DFT results

When Hf–O bond cleavage in HfF₃-OHf(OH)₃ (a cluster model of HfO₂) by HCl in aqueous solution (3 additional explicit water molecules, 1 M preassociated etchant, incoming ligand binds to the metal first) is calculated with ωB97M-V/SMD//B3LYP-D4 (remark: this method missed its lab check; includes the metal's uptake of water; the metal may hold too few waters; forms with a further bridge, which can be much lower, were left out), the electronic energy change on forming the reactant complex from the isolated reactants is -203.6 kJ mol⁻¹, the electronic energy of the first saddle point (Hf–Cl bond formation) measured from the separated reactants is -177.8 kJ mol⁻¹, the relative electronic energy of the intermediate with the bond uncleaved and a new ligand other than water at the metal center (separated reactants = 0) is -231.4 kJ mol⁻¹, the electronic energy of the second transition state (Hf–O bond breaking) with respect to the isolated reactants is -164.3 kJ mol⁻¹ and the ΔEel(separated reactants → product complex) is -181.5 kJ mol⁻¹. We ran ωB97M-V/SMD//B3LYP-D4 on aqueous-phase HF₂⁻ attack cleaving the Hf–N linkage of the Hf(OH)₃-NH₂ cluster representing an oxidized hafnium nitride surface (plus 3 explicit H2O, etchant conc. 1 M, route beginning with attachment of the incoming group to the metal) (remark: this method missed its lab check; includes the metal's uptake of water; the metal may hold too few waters) and found that its electronic energy change on forming the reactant complex from the isolated reactants is -196.3 kJ mol⁻¹, its electronic energy of the first saddle point (Hf–F bond formation) measured from the separated reactants is -174.2 kJ mol⁻¹, its electronic energy ΔE of intermediate 1 (bond unbroken, new ligand other than H₂O on the metal centre) with respect to the free reactants is -233.0 kJ mol⁻¹, its relative electronic energy of TS2 (Hf–F bond forming, separated reactants = 0) is -213.3 kJ mol⁻¹, its electronic energy of the second reaction intermediate referenced to the free reactants (before bond cleavage, metal bearing a new non-water ligand) is -265.0 kJ mol⁻¹ and its electronic energy of the hafnium–nitrogen bond cleavage transition state (TS3) referenced to the infinitely separated reactants is -215.0 kJ mol⁻¹. We ran ωB97M-V/SMD//B3LYP-D4 on cleavage of the SiF₂-Si back bond (the Si-Si bond) by aqueous HF and H₃O⁺ on an edge of a ten-atom Si cluster capped with H, representing a Si(100) face (3 additional explicit water molecules, 1 M preassociated etchant, associative pathway) (remark: this method missed its lab check) and found that its electronic energy change on forming the reactant complex from the isolated reactants is -26.8 kJ mol⁻¹, its electronic energy of TS1 (Si–F bond formation and H transfer) relative to the separated reactants is -22.7 kJ mol⁻¹, its electronic energy of the first intermediate (adduct) relative to the separated reactants is -36.1 kJ mol⁻¹, its electronic energy ΔE of intermediate 2 (after bond scission, with a new group bound to the centre) referenced to the free reactants is 17.6 kJ mol⁻¹, its ΔE(TS3) vs. separated reactants (2 H transfers) is 36.8 kJ mol⁻¹ and its ΔEel(separated reactants → product complex) is -137.5 kJ mol⁻¹. We ran ωB97M-V/SMD//B3LYP-D4 on water attack that cleaves the Ti–N bond of the oxidized titanium nitride surface model TiF₃-NH₂ in an aqueous medium (hydrolysis in pure H₂O, 3 explicit waters in addition to the reactants) (remark: this method missed its lab check; includes the metal's uptake of water; the metal may hold too few waters) and found that its electronic energy change on forming the reactant complex from the isolated reactants is -162.8 kJ mol⁻¹, its TS electronic energy relative to free reactants (Ti-N bond breaking) is -112.1 kJ mol⁻¹ and its ΔEel(separated reactants → product complex) is -172.7 kJ mol⁻¹. We ran ωB97M-V/SMD//B3LYP-D4 on the reaction of aqueous HF with Si(SiH₃)₃-H (a cluster model of silicon) that breaks the Si-H bond (6 added explicit waters, c(etchant) = 1 mol/L, along the associative path) (remark: this method missed its lab check) and found that its electronic energy change on forming the reactant complex from the isolated reactants is -28.1 kJ mol⁻¹, its electronic energy of the first transition state (Si–F bond formation with 2 hydrogen transfers) with respect to the isolated reactants is 24.7 kJ mol⁻¹, its relative electronic energy of the adduct intermediate (separated reactants set to zero) is 17.3 kJ mol⁻¹, its electronic energy of transition state 2, where the silicon–hydrogen bond breaks and hydrogen is transferred, relative to infinitely separated reactants is 41.1 kJ mol⁻¹ and its ΔEel(separated reactants → product complex) is -62.9 kJ mol⁻¹. When the aqueous cleavage of the Si-N bond of SiCl(OH)2-NHSiH3 (a cluster model of nitride with leftover Cl) by HF2⁻ with NH4⁺ (3 additional explicit water molecules, 1 M preassociated etchant, associative pathway) is calculated with ωB97M-V/SMD//B3LYP-D4 (remark: this method missed its lab check), the electronic energy change on forming the reactant complex from the isolated reactants is -47.2 kJ mol⁻¹, the electronic energy of TS1 (Si–F bond formation and H transfer) relative to the separated reactants is -28.6 kJ mol⁻¹, the electronic energy of the first intermediate (adduct) relative to the separated reactants is -67.9 kJ mol⁻¹, the electronic energy of the second transition state (2 hydrogen transfers) with respect to the isolated reactants is -52.2 kJ mol⁻¹, the electronic energy of the second intermediate (adduct) relative to the isolated reactants is -86.8 kJ mol⁻¹ and the electronic energy of the silicon–nitrogen bond cleavage transition state (TS3) referenced to the infinitely separated reactants is -72.4 kJ mol⁻¹. We ran ωB97M-V/SMD//B3LYP-D4 on the Si–O bond-breaking reaction of the OH⁻ anion with the silylated oxide or low-κ film model cluster Si(CH₂Cl)(CH₃)₂-OSiH₃ in water (3 added explicit waters, c(etchant) = 1 mol/L, along the associative path) (remark: this method missed its lab check) and found that its electronic energy change on forming the reactant complex from the isolated reactants is -28.6 kJ mol⁻¹, its electronic energy of the first saddle point (Si–O bond formation) measured from the separated reactants is -5.8 kJ mol⁻¹, its relative electronic energy of the adduct intermediate (separated reactants set to zero) is -26.4 kJ mol⁻¹, its electronic energy of the second transition state (Si–O bond breaking) with respect to the isolated reactants is -15.8 kJ mol⁻¹ and its ΔEel(separated reactants → product complex) is -64.2 kJ mol⁻¹. When the aqueous cleavage of the Zr-O bond of Zr(OH)3-OZr(OH)3 (a cluster model of ZrO2) by HF (2 further explicit waters, etchant at 1 mol/L, a path on which the metal first binds the new group) is calculated with ωB97M-V/SMD//B3LYP-D4 (remark: this method missed its lab check; includes the metal's uptake of water; the metal may hold too few waters; forms with a further bridge, which can be much lower, were left out), the electronic energy change on forming the reactant complex from the isolated reactants is -111.6 kJ mol⁻¹, the electronic energy of the first saddle point (Zr–F bond formation) measured from the separated reactants is -96.9 kJ mol⁻¹, the electronic energy ΔE of intermediate 1 (bond unbroken, new ligand other than H₂O on the metal centre) with respect to the free reactants is -173.7 kJ mol⁻¹, the ΔE(TS2, H transfer) relative to separated reactants is -110.0 kJ mol⁻¹, the electronic energy of the second reaction intermediate referenced to the free reactants (before bond cleavage, metal bearing a new non-water ligand) is -176.0 kJ mol⁻¹ and the electronic energy of the zirconium–oxygen bond cleavage transition state (TS3) referenced to the infinitely separated reactants is -125.2 kJ mol⁻¹. When water attack that cleaves the W–N bond of the oxidized tungsten nitride surface model WO₂(OH)-NHWO₂OH in an aqueous medium (hydrolysis in pure H₂O, 3 explicit waters in addition to the reactants) is calculated with ωB97M-V/SMD//B3LYP-D4 (remark: this method missed its lab check; includes the metal's uptake of water; the metal may hold too few waters; forms with a further bridge, which can be much lower, were left out), the electronic energy change on forming the reactant complex from the isolated reactants is -130.3 kJ mol⁻¹, the TS electronic energy relative to free reactants (W-N bond breaking) is -97.3 kJ mol⁻¹ and the ΔEel(separated reactants → product complex) is -175.7 kJ mol⁻¹. When the aqueous oxidation of the Si-P bond of SiH2(OH)-PH2 (a cluster model of phosphorus-doped silicon) by peracetic acid with HF (3 more explicit waters, c(etchant) = 1 mol/L, etchant preassembled, oxidation in multiple steps) is calculated with ωB97M-V/SMD//B3LYP-D4 (remark: this method missed its lab check), the electronic energy change on forming the reactant complex from the isolated reactants is -34.9 kJ mol⁻¹, the electronic energy of TS1 (Si–O bond formation and H transfer) relative to the separated reactants is 11.8 kJ mol⁻¹, the relative electronic energy of the adduct intermediate (separated reactants set to zero) is 11.1 kJ mol⁻¹, the electronic energy of the second transition state relative to the separated reactants (P-O forms, Si-P breaks, O-O breaks and 2 H transfers) is 37.1 kJ/mol and the ΔEel(separated reactants → product complex) is -476.7 kJ mol⁻¹. We ran ωB97M-V/SMD//B3LYP-D4 on the acetic acid attack in water that cleaves the Zr–O bond of a Zr(OH)₃-OZr(OH)₃ cluster used to model ZrO₂ (plus 3 explicit H2O, etchant conc. 1 M, route beginning with attachment of the incoming group to the metal) (remark: this method missed its lab check; includes the metal's uptake of water; the metal may hold too few waters; forms with a further bridge, which can be much lower, were left out) and found that its electronic energy change on forming the reactant complex from the isolated reactants is -147.8 kJ mol⁻¹, its electronic energy of TS1 (Zr–O bond formation and H transfer) relative to the separated reactants is -134.4 kJ mol⁻¹, its electronic energy ΔE of intermediate 1 (bond unbroken, new ligand other than H₂O on the metal centre) with respect to the free reactants is -182.3 kJ mol⁻¹, its ΔE(TS2, H transfer) relative to separated reactants is -146.4 kJ mol⁻¹, its electronic energy of the second reaction intermediate referenced to the free reactants (before bond cleavage, metal bearing a new non-water ligand) is -150.8 kJ mol⁻¹ and its electronic energy of the zirconium–oxygen bond cleavage transition state (TS3) referenced to the infinitely separated reactants is -139.4 kJ mol⁻¹. When water-induced Si–Si bond scission in the SiH(SiH₃)₂-SiH₃ cluster model of silicon in aqueous solution (no added explicit waters, c(etchant) = 1 mol dm⁻³, adduct-free direct pathway) is calculated with ωB97M-V/SMD//B3LYP-D4 (remark: this method missed its lab check), the electronic energy change on forming the reactant complex from the isolated reactants is -9.4 kJ mol⁻¹, the electronic energy of the transition state relative to the separated reactants (Si-O forms, Si-Si breaks and H transfer) is 150.6 kJ/mol and the ΔEel(separated reactants → product complex) is -56.4 kJ mol⁻¹.